DFT results

PBEsol run on Nb3RuN4 (P3m1) finished: lattice constant a = 3.105 Å, unit-cell parameter c = 10.05 Å, crystal density = 8.625 g/cm³, average nearest-neighbor distance = 2.130 Å, minimum first-shell distance around Nb = 2.142 Å, largest Nb–ligand distance in the first coordination shell = 2.306 Å
LDA (VWN) run on MoW3 (Fm-3m) finished: mean density of states in a window of roughly ±0.2 eV centred on E_F = 0.532 states/eV per atom
PBEsol run on Li2AuP (P63/mmc), +2.4% biaxial strain in the (0001) plane, other dimensions held finished: calculated band gap E_g = 0.00 eV
PBE run on MnAu3B2C2 (P-6m2) finished: mean density of states in a window of roughly ±0.2 eV centred on E_F = 0.497 states/eV per atom
GFN1-xTB (tight binding) run on Ga4Al3As7 (Cm), Cm order with 43% unlike pairs finished: V/N = 23.0 Å³ per atom
PBE run on In2AlP3 (P3m1) finished: V/N = 24.6 Å³ per atom
PET-OMat-S+D3(BJ) (machine-learned potential) run on CdMnS2 (Cm), +1.6% uniaxial strain along [100] finished: E(ε) − E(0) = 0.760 meV/atom, longitudinal stress in uniaxial tension (+) or compression (−) = 0.683 GPa
RPBE run on Al2B2N3P (Cm) (remark: doubtful) finished: hole conductivity effective mass (directional harmonic mean) = 0.463 mₑ
PBE run on TiSi2 (Fm-3m) finished: total magnetic moment per atom = 0.13 μ_B/atom
PBE+U run on CoFe2O4 (Fd-3m), -3% biaxial strain in the (001) plane finished: total magnetic moment per atom = 1.86 μ_B/atom [expt.: unstrained CoFe2O4 (spinel, Fd-3m): saturation moment per atom = 0.529 μB]
r²SCAN+rVV10 run on ZrMoS4 (P-6m2) (remark: doubtful: it includes the strain energy of another functional's geometry) finished: ΔE_f = -1.25 eV atom⁻¹
BLYP run on WMoS4, 2D slab finished: calculated band gap E_g = 1.68 eV